DFT results

the samarium aluminum oxide SmAlO<sub>3</sub> (Pnma) was studied in r2SCAN, where its ρ<sub>calc</sub> equals 7.17 g cm⁻³ and its ΔE vs. competing phases equals -39 meV atom⁻¹. Measurements on it find a density of 7.161 g/cm³ (perovskite, from unit-cell volume).

A (001)-oriented surface of strontium rhodium germanide SrRh<sub>2</sub>Ge<sub>2</sub> (I4/mmm) was studied in r2SCAN, where its γ<sub>surf</sub> equals 0.97 J/m2.